Computed values

r²SCAN gives NiCo₃ in Pm3̄m a magnetic moment per atom of 1.56 Bohr magnetons per atom.

PBE+U predicts that CdVFeO₄ in Pnma has a magnetic moment per atom of 0.00 Bohr magnetons per atom.

PBE gives ScV₃As₅ in P6̄2m a magnetic moment per atom of 0.30 Bohr magnetons per atom.

PBEsol gives Pb₂SnRuO₆ in P4/mmm (remark: doubtful) a magnetic moment per atom of 0.12 Bohr magnetons per atom.

r²SCAN predicts that YCuMn₃O₈ in P3m1 has a magnetic moment per atom of 0.69 Bohr magnetons per atom.

rVV10 gives NiO in P4/nmm a magnetic moment per atom of 0.16 Bohr magnetons per atom.

PBEsol gives Fe₃Co₃O₈ in R3̄m a magnetic moment per atom of 0.38 Bohr magnetons per atom.

rSCAN gives La2FeAlO6 in R-3 a magnetic moment per atom of 0.50 Bohr magnetons per atom.